Relaxed structures from a DFT study of interstitial F at the As core of the 30° Shockley partial in GaAs (F-43m)

They can include metastable forms and reference structures, such as a clean host or a free molecule. Learned potentials proposed many of the starting structures, and made any amorphous part.

The defect in the dipole's cell (As288FGa288), relaxed in r2SCAN:
577
Lattice="21.4436 -19.6645 0.9696 20.3312 19.6645 -0.8532 0 0 16.0337" pbc="T T T"
As 12.492 9.403 -0.367
Ga 28.724 10.23 -0.282
As 17.188 6.123 -0.192
As 24.151 6.123 -0.153
Ga 19.507 6.935 -0.156
Ga 26.457 6.939 -0.204
As 19.485 9.391 -0.167
As 26.426 9.389 -0.207
Ga 14.826 10.211 -0.238
Ga 21.801 10.205 -0.159
As 14.854 12.674 -0.208
Ga 24.217 3.67 -0.1
As 21.803 12.661 -0.121
Ga 17.184 13.486 -0.134
Ga 24.114 13.478 -0.146
As 24.135 15.932 -0.066
Ga 15.121 0.37 0.026
Ga 22.028 0.398 0.042
As 17.25 15.943 -0.045
Ga 19.581 16.777 -0.017
Ga 26.863 -2.858 0.234
Ga 12.981 -2.866 0.279
As 31.643 -3.586 0.394
Ga 10.73 -6.291 0.479
Ga 31.624 -6.069 0.492
As 10.761 -3.889 0.493
As 8.393 -7.004 0.602
Ga 6.099 -2.895 0.733
Ga 33.998 -2.809 0.861
As 6.112 -0.425 0.905
Ga 3.884 0.443 0.991
As 41.22 -0.423 1.107
Ga 38.932 0.412 1.167
As 4.215 2.886 1.21
As 34.164 -0.367 1.286
Ga 6.583 3.681 1.268
As 6.637 6.141 1.37
Ga 34.49 3.749 1.508
As 34.528 6.191 1.541
Ga 8.983 6.927 1.548
Ga 11.328 10.25 1.612
As 11.416 2.787 1.661
As 32.191 2.995 1.678
As 13.683 6.122 1.711
Ga 29.909 6.999 1.676
As 29.892 9.437 1.699
Ga 13.727 3.661 1.777
As 27.622 6.136 1.792
Ga 16.01 6.938 1.797
As 15.997 9.397 1.779
As 22.959 9.387 1.842
Ga 18.321 10.209 1.834
Ga 25.269 10.201 1.806
As 25.261 12.651 1.84
As 9.559 -0.634 1.85
As 18.425 2.852 1.9
As 25.383 2.856 1.908
Ga 20.738 3.666 1.914
Ga 27.68 3.68 1.851
As 20.675 6.12 1.857
Ga 22.988 6.934 1.851
As 18.337 12.668 1.873
Ga 20.657 13.486 1.894
As 23.223 -0.42 2.043
As 30.045 -0.409 1.953
Ga 11.781 0.355 1.988
Ga 25.522 0.403 2.007
As 20.707 15.943 1.981
Ga 23.023 16.775 1.965
As 16.253 -0.419 2.081
Ga 18.553 0.401 2.051
As 18.729 -16.788 2.212
Ga 21.042 -15.957 2.177
As 21.045 -3.686 2.185
Ga 16.4 -2.868 2.209
Ga 23.357 -2.872 2.188
As 21.109 -13.502 2.254
Ga 16.5 -12.668 2.315
Ga 23.431 -12.685 2.262
As 16.505 -10.219 2.336
As 23.453 -10.227 2.289
Ga 18.814 -9.405 2.291
Ga 25.779 -9.415 2.332
As 18.792 -6.953 2.271
As 25.77 -6.957 2.304
Ga 14.155 -6.151 2.348
Ga 21.104 -6.139 2.255
As 14.109 -3.702 2.29
As 28.054 -3.679 2.282
Ga 30.374 -2.822 2.32
Ga 28.096 -6.136 2.375
Ga 9.56 -3.022 2.435
Ga 32.17 0.655 2.381
As 30.449 -10.259 2.479
Ga 11.878 -9.438 2.471
As 11.863 -6.999 2.501
As 32.793 -6.936 2.532
Ga 7.233 -6.2 2.623
As 7.248 -3.76 2.682
Ga 35.134 -6.152 2.754
As 35.19 -3.693 2.844
Ga 7.479 0.404 2.791
Ga 37.545 -2.891 2.937
As 2.815 -0.425 2.997
Ga 0.538 0.421 3.049
As 37.789 -0.437 3.154
Ga 35.506 0.367 3.253
As 7.789 2.825 3.267
As 35.616 2.856 3.465
Ga 10.171 3.572 3.591
As 10.162 6.064 3.583
Ga 33.381 6.992 3.566
As 12.493 9.402 3.643
Ga 31.085 3.849 3.692
As 31.052 6.263 3.684
Ga 12.489 6.924 3.69
Ga 28.738 10.227 3.724
As 14.92 2.847 3.829
As 28.843 2.861 3.843
As 17.186 6.122 3.818
Ga 26.464 6.949 3.801
As 19.487 9.392 3.841
As 26.432 9.4 3.8
Ga 14.824 10.216 3.771
Ga 21.805 10.209 3.85
As 14.845 12.681 3.803
As 21.915 2.853 3.928
Ga 17.244 3.665 3.884
Ga 24.218 3.67 3.906
As 24.158 6.125 3.852
Ga 19.506 6.935 3.853
As 21.816 12.667 3.886
Ga 17.177 13.486 3.88
Ga 24.13 13.487 3.861
As 24.18 15.946 3.937
As 19.761 -0.418 4.046
Ga 22.056 0.401 4.033
Ga 28.916 0.38 3.978
As 17.233 15.944 3.976
Ga 19.561 16.774 3.998
As 12.732 -0.438 4.148
As 26.631 -0.422 4.054
Ga 15.052 0.398 4.067
As 22.181 -16.782 4.178
Ga 17.578 -15.963 4.233
Ga 24.513 -15.952 4.189
As 17.578 -3.691 4.208
As 24.534 -3.692 4.216
Ga 19.878 -2.87 4.178
As 17.642 -13.505 4.303
As 24.585 -13.496 4.272
Ga 19.953 -12.683 4.266
Ga 26.921 -12.687 4.333
As 19.969 -10.227 4.293
Ga 22.286 -9.411 4.289
As 15.329 -6.963 4.336
As 22.269 -6.956 4.268
Ga 17.632 -6.142 4.276
Ga 24.59 -6.146 4.293
Ga 12.945 -2.883 4.289
Ga 26.851 -2.866 4.25
As 13.052 -10.239 4.443
As 26.953 -10.224 4.351
Ga 15.352 -9.41 4.352
As 29.299 -6.934 4.406
As 31.66 -3.584 4.398
Ga 29.288 -9.409 4.457
Ga 10.678 -6.144 4.497
Ga 31.63 -6.068 4.498
As 10.645 -3.674 4.519
As 8.386 -6.992 4.611
Ga 6.17 -2.902 4.734
Ga 34.039 -2.847 4.854
As 6.397 -0.439 4.853
Ga 32.254 0.65 4.865
Ga 4.082 0.416 4.957
As 41.148 -0.425 5.143
Ga 38.862 0.415 5.213
As 4.248 2.875 5.208
As 34.378 -0.433 5.281
Ga 6.602 3.674 5.269
As 6.648 6.137 5.368
Ga 34.51 3.755 5.487
As 32.228 2.975 5.642
As 34.536 6.194 5.551
Ga 8.991 6.923 5.551
Ga 11.328 10.253 5.62
As 11.382 2.781 5.699
As 13.675 6.109 5.725
Ga 29.904 7.008 5.714
As 29.891 9.444 5.72
Ga 13.721 3.642 5.801
Ga 27.671 3.685 5.829
As 27.618 6.14 5.8
Ga 16.005 6.931 5.807
As 15.996 9.393 5.786
As 22.96 9.388 5.849
Ga 18.322 10.206 5.842
Ga 25.27 10.2 5.816
As 30.243 -0.352 5.949
As 18.437 2.856 5.906
As 25.376 2.856 5.917
Ga 20.747 3.669 5.921
As 20.681 6.123 5.863
Ga 22.992 6.935 5.856
As 25.259 12.649 5.854
As 18.342 12.664 5.877
Ga 20.662 13.486 5.898
As 16.309 -0.423 6.04
Ga 18.596 0.405 6.027
Ga 25.484 0.402 6.042
As 20.719 15.944 5.979
Ga 23.037 16.781 5.959
As 23.195 -0.423 6.065
As 18.715 -16.786 6.226
Ga 21.032 -15.955 6.191
As 21.042 -3.687 6.198
Ga 16.412 -2.874 6.202
Ga 23.353 -2.873 6.199
Ga 11.625 0.372 6.226
As 21.104 -13.499 6.265
Ga 16.506 -12.665 6.321
Ga 23.425 -12.677 6.274
As 16.507 -10.217 6.349
As 23.453 -10.22 6.298
Ga 18.815 -9.404 6.302
Ga 25.781 -9.407 6.342
As 18.791 -6.953 6.285
As 25.778 -6.947 6.312
Ga 14.166 -6.161 6.343
Ga 21.102 -6.14 6.266
As 14.122 -3.711 6.276
As 28.076 -3.658 6.286
Ga 30.402 -2.785 6.318
Ga 11.88 -9.442 6.449
As 11.869 -7.004 6.447
Ga 28.106 -6.12 6.381
As 30.452 -10.262 6.485
As 32.789 -6.934 6.543
Ga 7.231 -6.207 6.641
Ga 9.53 -3.006 6.637
As 7.228 -3.769 6.728
Ga 35.128 -6.15 6.774
As 35.174 -3.69 6.88
As 2.873 -0.416 6.936
Ga 37.523 -2.879 6.958
Ga 0.584 0.421 7.006
Ga 7.354 0.424 6.978
As 37.702 -0.419 7.21
As 9.527 -0.616 7.258
Ga 35.407 0.444 7.342
As 7.761 2.849 7.295
As 35.599 2.902 7.486
Ga 10.158 3.593 7.63
As 10.155 6.078 7.598
Ga 33.373 6.998 7.574
Ga 31.087 3.731 7.679
As 31.071 6.183 7.683
Ga 12.488 6.929 7.701
As 12.494 9.405 7.651
Ga 28.726 10.231 7.736
As 14.948 2.85 7.84
As 28.814 2.886 7.841
As 17.195 6.132 7.826
Ga 26.458 6.94 7.813
As 19.489 9.396 7.85
As 26.428 9.392 7.81
Ga 14.828 10.213 7.779
As 14.855 12.675 7.809
Ga 29 0.441 7.913
As 21.915 2.852 7.939
Ga 17.259 3.678 7.89
Ga 24.218 3.672 7.916
As 24.152 6.125 7.863
Ga 19.514 6.941 7.861
Ga 21.805 10.209 7.858
As 21.808 12.665 7.896
Ga 17.185 13.486 7.883
Ga 24.12 13.483 7.871
As 24.145 15.937 7.95
As 26.7 -0.409 8.03
Ga 15.219 0.409 8.048
As 17.251 15.944 7.972
Ga 19.582 16.777 8
As 12.975 -0.458 8.109
As 19.737 -0.416 8.065
Ga 22.034 0.399 8.053
As 22.193 -16.782 8.177
Ga 17.577 -15.957 8.249
Ga 24.525 -15.956 8.187
As 17.566 -3.687 8.22
As 24.543 -3.683 8.222
Ga 19.869 -2.868 8.188
As 17.641 -13.5 8.315
As 24.59 -13.5 8.271
Ga 19.952 -12.681 8.278
Ga 26.926 -12.695 8.336
As 19.972 -10.225 8.302
Ga 22.289 -9.408 8.3
As 15.317 -6.961 8.35
As 22.275 -6.953 8.277
Ga 17.623 -6.14 8.287
Ga 24.595 -6.139 8.3
Ga 12.991 -2.916 8.295
Ga 26.863 -2.857 8.251
As 26.953 -10.23 8.356
Ga 15.341 -9.41 8.362
As 29.295 -6.934 8.413
As 31.643 -3.586 8.41
As 13.031 -10.218 8.456
Ga 29.286 -9.408 8.46
Ga 10.736 -6.295 8.497
Ga 31.624 -6.068 8.509
As 10.759 -3.888 8.512
As 8.396 -7.001 8.621
Ga 6.11 -2.885 8.752
Ga 33.998 -2.809 8.877
As 6.169 -0.418 8.93
Ga 3.926 0.438 9.001
As 41.22 -0.423 9.125
Ga 38.932 0.412 9.184
As 4.224 2.885 9.225
As 34.161 -0.367 9.303
Ga 6.591 3.682 9.295
As 6.64 6.144 9.385
Ga 34.489 3.749 9.526
As 34.528 6.191 9.559
Ga 8.983 6.938 9.562
Ga 11.329 10.254 9.629
As 11.431 2.801 9.694
As 32.19 2.995 9.695
As 13.69 6.13 9.73
Ga 29.91 7.002 9.693
As 29.894 9.441 9.717
As 9.618 -0.604 9.784
Ga 13.741 3.67 9.805
As 27.623 6.138 9.809
Ga 16.016 6.944 9.816
As 16.001 9.402 9.797
Ga 25.274 10.209 9.823
As 18.436 2.858 9.919
As 25.383 2.857 9.925
Ga 20.746 3.672 9.931
Ga 27.68 3.681 9.868
As 20.681 6.126 9.874
Ga 22.993 6.939 9.868
As 22.964 9.393 9.859
Ga 18.325 10.213 9.851
As 18.34 12.671 9.89
As 25.269 12.66 9.857
Ga 20.66 13.488 9.91
As 30.043 -0.408 9.971
Ga 25.521 0.404 10.023
As 20.711 15.945 9.997
Ga 23.029 16.778 9.981
As 16.306 -0.416 10.1
As 23.222 -0.419 10.06
Ga 11.813 0.381 10.071
Ga 18.593 0.407 10.067
As 18.73 -16.788 10.229
Ga 21.043 -15.957 10.195
As 21.047 -3.684 10.202
Ga 16.412 -2.869 10.225
Ga 23.358 -2.87 10.205
As 21.109 -13.501 10.271
Ga 16.5 -12.667 10.332
Ga 23.431 -12.684 10.28
As 23.453 -10.227 10.306
Ga 18.815 -9.404 10.308
Ga 25.779 -9.414 10.349
As 18.793 -6.952 10.289
As 25.77 -6.956 10.321
Ga 21.104 -6.138 10.272
As 14.121 -3.705 10.315
As 28.053 -3.678 10.299
Ga 30.373 -2.821 10.337
As 16.506 -10.219 10.354
Ga 14.16 -6.155 10.365
Ga 28.095 -6.135 10.392
Ga 32.169 0.655 10.399
As 30.449 -10.251 10.492
Ga 11.878 -9.429 10.492
As 11.863 -6.987 10.526
As 32.794 -6.933 10.548
Ga 9.571 -2.98 10.451
Ga 7.242 -6.187 10.642
As 7.262 -3.745 10.699
Ga 35.134 -6.151 10.771
Ga 7.569 0.413 10.835
As 35.19 -3.692 10.861
Ga 37.545 -2.891 10.954
As 2.832 -0.422 11.002
Ga 0.55 0.421 11.059
As 37.788 -0.436 11.17
Ga 35.505 0.367 11.27
As 7.806 2.838 11.284
As 35.616 2.856 11.482
Ga 10.176 3.604 11.619
As 10.162 6.087 11.59
Ga 33.38 6.994 11.583
Ga 31.085 3.849 11.709
As 31.052 6.264 11.701
Ga 12.491 6.932 11.707
As 12.496 9.408 11.66
Ga 28.741 10.237 11.741
As 17.192 6.129 11.836
Ga 26.466 6.954 11.818
As 26.436 9.406 11.817
Ga 14.826 10.22 11.789
As 14.847 12.684 11.82
As 14.936 2.855 11.85
As 21.918 2.855 11.946
As 28.842 2.862 11.86
Ga 17.253 3.675 11.903
Ga 24.22 3.673 11.924
As 24.16 6.128 11.87
Ga 19.511 6.94 11.871
As 19.49 9.397 11.858
Ga 21.807 10.212 11.866
As 21.818 12.67 11.902
Ga 17.178 13.488 11.896
Ga 24.132 13.492 11.878
Ga 28.914 0.381 11.996
As 17.234 15.945 11.992
As 24.184 15.95 11.953
Ga 19.562 16.775 12.013
As 19.769 -0.416 12.073
As 26.629 -0.421 12.072
Ga 15.115 0.408 12.08
Ga 22.061 0.402 12.055
As 22.185 -16.782 12.193
Ga 17.578 -15.962 12.249
Ga 24.518 -15.954 12.204
As 17.58 -3.689 12.228
As 24.533 -3.691 12.233
Ga 19.88 -2.868 12.196
As 12.833 -0.423 12.151
As 17.642 -13.504 12.32
As 24.588 -13.497 12.287
Ga 19.953 -12.682 12.283
Ga 26.923 -12.687 12.349
As 19.969 -10.226 12.31
Ga 22.286 -9.41 12.307
As 22.269 -6.955 12.286
Ga 17.633 -6.14 12.294
Ga 24.59 -6.145 12.31
Ga 12.954 -2.864 12.308
Ga 26.851 -2.866 12.268
As 26.953 -10.224 12.367
Ga 15.352 -9.408 12.37
As 15.33 -6.962 12.357
As 29.3 -6.932 12.422
As 31.66 -3.583 12.415
As 13.052 -10.236 12.461
Ga 29.288 -9.407 12.473
Ga 10.679 -6.102 12.519
Ga 31.63 -6.067 12.515
As 10.641 -3.623 12.549
As 8.394 -6.98 12.63
Ga 6.174 -2.892 12.75
F 9.841 0.03 12.709
Ga 34.039 -2.846 12.871
As 6.407 -0.433 12.861
Ga 32.254 0.65 12.882
Ga 4.094 0.413 12.966
As 41.152 -0.424 13.152
Ga 38.865 0.415 13.226
As 4.25 2.873 13.223
As 34.377 -0.432 13.298
Ga 6.604 3.672 13.284
As 6.65 6.136 13.383
Ga 34.51 3.755 13.504
As 34.537 6.194 13.566
Ga 8.991 6.928 13.565
Ga 11.328 10.254 13.637
As 11.369 2.828 13.695
As 32.228 2.975 13.659
As 13.674 6.105 13.74
Ga 29.904 7.01 13.731
As 29.892 9.446 13.736
Ga 13.716 3.634 13.822
Ga 27.671 3.686 13.846
As 27.618 6.141 13.817
Ga 16.002 6.931 13.823
As 15.995 9.393 13.802
Ga 25.269 10.2 13.833
Ga 11.287 0.381 13.923
As 18.437 2.856 13.926
As 25.376 2.857 13.935
Ga 20.745 3.67 13.94
As 20.68 6.123 13.881
Ga 22.992 6.935 13.873
As 22.959 9.388 13.866
Ga 18.321 10.206 13.858
As 25.257 12.649 13.871
As 18.342 12.664 13.894
Ga 20.661 13.486 13.913
As 30.242 -0.352 13.965
As 20.718 15.944 13.995
Ga 23.035 16.783 13.974
As 16.312 -0.419 14.078
As 23.194 -0.422 14.088
Ga 18.596 0.405 14.057
Ga 25.484 0.402 14.062
As 18.716 -16.786 14.242
Ga 21.033 -15.955 14.206
As 21.041 -3.686 14.217
Ga 16.407 -2.871 14.218
Ga 23.352 -2.873 14.218
As 21.105 -13.499 14.281
Ga 16.506 -12.664 14.338
Ga 23.427 -12.677 14.289
As 23.454 -10.22 14.315
Ga 18.815 -9.403 14.32
As 18.79 -6.951 14.303
As 25.778 -6.948 14.329
Ga 21.102 -6.139 14.284
As 14.117 -3.705 14.301
As 28.077 -3.659 14.303
Ga 30.402 -2.785 14.335
As 16.507 -10.216 14.367
Ga 25.782 -9.407 14.359
Ga 14.164 -6.151 14.362
Ga 28.107 -6.121 14.399
As 30.451 -10.258 14.502
Ga 11.878 -9.433 14.464
As 11.867 -6.994 14.462
As 32.79 -6.933 14.56
Ga 7.228 -6.206 14.658
As 7.221 -3.771 14.744
Ga 9.509 -2.965 14.684
Ga 35.129 -6.149 14.791
As 35.175 -3.689 14.896
As 2.868 -0.415 14.944
Ga 37.524 -2.879 14.975
Ga 0.581 0.421 15.018
Ga 7.324 0.407 15.001
As 37.704 -0.418 15.225
As 7.747 2.837 15.31
As 9.46 -0.606 15.404
Ga 35.409 0.443 15.358
As 35.599 2.901 15.502
Ga 10.139 3.591 15.635
As 10.15 6.077 15.613
Ga 33.373 6.998 15.588
Ga 31.087 3.731 15.695
As 31.071 6.183 15.698
Ga 12.484 6.925 15.714
Ga 29.001 0.441 15.93
As 14.935 2.829 15.855
As 28.815 2.886 15.858
Ga 17.242 3.667 15.906
As 12.856 -0.445 15.991
As 26.701 -0.409 16.048
As 21.912 2.851 15.958
As 19.729 -0.417 16.094
As 22.192 -16.783 16.192
Ga 24.524 -15.956 16.2
As 17.56 -3.684 16.239
As 24.543 -3.684 16.239
Ga 19.864 -2.869 16.207
Ga 17.578 -15.958 16.265
As 17.641 -13.5 16.331
As 24.591 -13.5 16.287
Ga 19.953 -12.681 16.294
As 19.972 -10.225 16.319
Ga 22.289 -9.409 16.316
As 22.275 -6.953 16.293
Ga 17.62 -6.136 16.305
Ga 24.596 -6.14 16.317
Ga 26.928 -12.697 16.35
As 26.954 -10.231 16.373
Ga 15.34 -9.408 16.379
As 15.315 -6.958 16.367
As 29.296 -6.936 16.432
As 13.03 -10.218 16.467
Ga 29.287 -9.411 16.48
